Simulation summary

rev-vdW-DF2 gives MgBr2 (P63mc) a computed smallest direct gap of 4.188 eV. In the lab, MgBr2 (P-3m1) shows a band gap of 8.2 eV.